DFT results

Formula & Symmetry & Case & Functional & Remark & Result \\
\hline
(101) Cr2W3 surface & P4/mmm, No. 123 & 11.9 Å thin film & DFT (PBEsol) & - & net spin moment 0.2 Bohr magnetons per atom \\
ZnMo2 & - & (10-10) slab, film thickness ~12 Å, {211}-oriented with respect to the parent cubic axes, Al in place of the outermost Mo & MGGAC & - & near-Fermi-level density of states (DOS, window half-width ≈ 0.2 eV) 0.307 states/eV per atom \\
Zr2S3Se & Pmn21, No. 31 & - & HSEsol & - & computed band gap 1.5 eV \\
AuPdBaGe2 & Cmme, No. 67 & strontium atom occupying a barium lattice site, on 1 of 6 sublattice sites & DFT (r2SCAN) & - & unit-cell edge length a 6.430 Å; unit-cell edge length b 6.462 Å; c-axis length 10.40 Å; average distance from the dopant site to its 18 nearest neighbors 3.488 Å; relative change in volume per atom -0.962 % \\
SnSiS3 & R3c, No. 161 & - & r2SCAN+rVV10 & doubtful & formation energy from the elements -0.5 eV per atom \\
Al5Ag2 & I4/mmm, No. 139 & neutral vacancy on the aluminum sublattice (next to 8 Ag and 4 Al), supercell of 35 atoms, under silver-rich conditions & SevenNet-l3i5 (machine-learned potential) & - & defect formation energy 0.1 eV \\
fluorite-type PtAl2 & Fm-3m & - & hybrid DFT (HSE06) & - & near-Fermi-level density of states (DOS, window half-width ≈ 0.4 eV) 0.329 states/eV per atom \\
TiTe4 & P4/mcc & (110) surface, 18.2 Å film & WC & doubtful: it includes the strain energy of another functional's geometry & surface energy σ 0.3 J m-2 \\